First-principles data

According to r2SCAN meta-GGA, Ga5P3As2 in I-4m2 has a lowest zone-centre optic mode frequency (negative when imaginary) of 68.69 1/cm, a mean κ_lat (T = 300 K) of 37.74 W/(m K), a κL perpendicular to c at room temperature of 43.08 W/(m K) and a lattice thermal conductivity (κxx + κyy + κzz)/3 at room temperature with one isotope per element of 38.81 W/(m K).

At the LAK level, LiIBr2 in P6_3/mmc shows a theoretical Eg^dir of 1.173 eV.

According to DFT-LDA, CuAl3 in Pmmn has a N(E) within ~0.2 eV of EF of 0.300 states/eV per atom.

At the SCAN level, Ti4Al3 in P6/mmm shows a volume per atom of 16 Å³ per atom.

According to HSE06 hybrid DFT, Y3Co2Ga in P4/mmm (on the lattice of Sc3Co2Ga) has a lowest zone-centre optic mode frequency (negative when imaginary) of 86.97 1/cm.

According to HSE06 hybrid DFT, RbScO2 in P6_3/mmc (+1% uniaxial strain parallel to [1-100]) has a theoretical band gap of 5.1 eV.

At the r2SCAN meta-GGA level, Al6N2P3As in P3m1 shows a theoretical density of 2.867 g/cc, an average distance from each atom to its closest neighbor of 2.152 angstrom, a lattice constant a of 3.641 angstrom, a c-axis length of 18.05 angstrom and an avg. 1NN shell distance (Al site) of 2.237 angstrom.

At the PET-MAD-S 1.6 (machine-learned potential) level, Al6P3As2Sb in P-4m2 shows a lowest zone-centre optic mode frequency (negative when imaginary) of 61.50 1/cm, a mean κ_lat (T = 300 K) of 33.45 W/(m K), a κL perpendicular to c at room temperature of 39.56 W/(m K), a κL,c(300 K) of 21.21 W/(m K) and a lattice thermal conductivity (κxx + κyy + κzz)/3 at room temperature with one isotope per element of 33.74 W/(m K).